1. ScCu₄Au [#216]: r2SCAN calculated bandgap energy 0.00 eV